Simulation summary

According to MACE-MPA-0 (machine-learned potential), VPtGa [No. 63] (-3% uniaxial strain along [010]) has a strain energy of 7.170 meV per atom and a uniaxial stress (+ tensile, − compressive) of -5.727 GPa.
At the EAM (force field) level, ZrPt₆Ag [No. 123] (+2.4% biaxial strain in the (001) plane, other dimensions held) shows a strain energy of 18.92 meV per atom and a ⟨σ∥⟩ (tension positive) of 7.134 GPa.